DFT results

Task: estimate the r²SCAN with HSE06 band edges result for Dy on Mg's site in MgGa4O7 (C2/c) (in the growth that favours it most).
Answer: defect formation energy E^f for a mid-gap Fermi level -0.76 eV

Q: What does r²SCAN with HSE06 band edges give for Cl on O's site in 2H-CuAlO2 (P63/mmc) (in the growth that favours it most) (remark: further charges may be stable)?
A: The defect formation energy E^f for a mid-gap Fermi level is 4.51 eV.